crystal  space group  system  method  remark  vacuum work function [eV]
YMnGe  -  (001) film, about 14 Å thick (on the ordered crystal's own axes), with La for the outermost Y  DFT-LDA  -  2.63
SrMgZn  -  (001) film, about 8 Å thick (on the ordered crystal's own axes)  LDA+U  -  2.51
Pd2AuBi (110) surface  Fm-3m  9.3 Å film  GGA-PBEsol  -  4.67
Ba2N2F (010) surface  C2/c  6.2 Å film  HSE  doubtful: this k-mesh is coarse for a metal  1.65